Sn2Si5C (P-42m) was studied in PET-OMat-S (machine-learned potential) (remark: doubtful: the cell and its end members may not have kept one structure), where its ΔE<sub>mix</sub> vs. P-43m Sn<sub>3</sub>Si<sub>5</sub> and P-43m Si<sub>5</sub>C<sub>3</sub> equals 203.0 meV per atom.